First-principles data

| Compound | Method | Ideal work of separation [J/m²] | Smallest cross-interface atomic separation [Å] | Interfacial dipole [eV] |
|---|---|---|---|---|
| monoclinic Cu2SiSe3 (010)/trigonal SrMg2Sb2 (0001) | r2SCAN+rVV10 | 0.75 | 2.51 | 1.41 |